r2SCAN predicts that Au<sub>5</sub>CaGa<sub>2</sub> (Immm, orthorhombic) (on the lattice of CaAu5Si2) has a mean nearest-neighbor separation of 2.541 Å and an average Ga-site bond length (7 nearest neighbors) of 2.644 Å. r2SCAN gives Ga<sub>5</sub>N<sub>2</sub>PSb<sub>2</sub> (R3m, rhombohedral) (on the lattice of Ga5N2PAs2) a mean nearest-neighbor separation of 2.130 Å and an average Sb-site bond length (4 nearest neighbors) of 2.472 Å. r2SCAN gives In<sub>2</sub>NZr<sub>6</sub> (P4/mmm, tetragonal) (+1% uniaxial strain along [110], other dimensions held) a mean nearest-neighbor separation of 2.670 Å, a smallest first-neighbour distance of zirconium of 2.257 Å and a longest Zr bond length in the first coordination shell of 3.208 Å. r2SCAN gives CCrWZr (P-6m2, hexagonal) (on the lattice of ZrTaCrC) a mean nearest-neighbor separation of 2.320 Å and an average W-site bond length (12 nearest neighbors) of 3.041 Å. r2SCAN gives Ag3SbO4 (C2/c) (on the lattice of Ag3AsO4) a mean nearest-neighbor separation of 1.989 Å and an average Sb-site bond length (4 nearest neighbors) of 1.889 Å. r2SCAN predicts that barium yttrium niobate (Ba<sub>2</sub>YNbO<sub>6</sub>) (Fm-3m, cubic) (+2.4% biaxial strain in the (001) plane, other dimensions held) has a mean nearest-neighbor separation of 2.240 Å, a smallest first-neighbour distance of yttrium of 2.236 Å and a longest Y bond length in the first coordination shell of 2.301 Å. r2SCAN predicts that HfPdCu (I4mm) (-1.5% biaxial strain in the (110) plane, other dimensions held) has a mean nearest-neighbor separation of 2.720 Å, a smallest first-neighbour distance of hafnium of 2.725 Å and a longest Hf bond length in the first coordination shell of 2.761 Å. HSE06 gives corundum-type In2O3 (R-3c) (+1.5% shear strain between [0001] and [1-100]) a mean nearest-neighbor separation of 2.125 Å, a smallest first-neighbour distance of oxygen of 2.122 Å and a longest O bond length in the first coordination shell of 2.272 Å. r2SCAN predicts that Cs2AlGaC4O12 (P-1) (+2% uniaxial strain along [100], other dimensions held) has a mean nearest-neighbor separation of 1.528 Å, a smallest first-neighbour distance of cesium of 3.024 Å and a longest Cs bond length in the first coordination shell of 3.118 Å. r²SCAN+D3(BJ) predicts that hafnium(IV) sulfide (HfS<sub>2</sub>) (P-3m1, trigonal) (on the lattice of PtS2) has a mean nearest-neighbor separation of 2.483 Å and an average Hf-site bond length (6 nearest neighbors) of 2.483 Å. r2SCAN predicts that Pt<sub>10</sub>TaTi (Pmmm, orthorhombic) has a mean nearest-neighbor separation of 2.732 Å, a unit cell dimension a of 3.905 Å, a unit cell dimension b of 3.995 Å, a c-axis lattice parameter of 11.85 Å and an average Pt-site bond length (12 nearest neighbors) of 2.799 Å. PBEsol predicts that Au<sub>4</sub>Cr<sub>3</sub>Pt (P2/m, monoclinic) (+2.4% uniaxial strain along [100], other dimensions held) has a mean nearest-neighbor separation of 2.783 Å, a smallest first-neighbour distance of platinum of 2.812 Å and a longest Pt bond length in the first coordination shell of 2.871 Å.